Computed values

At the evGW0@r2SCAN level, AlBiO4 (space group No. 63) shows a computed smallest direct gap of 2.042 eV.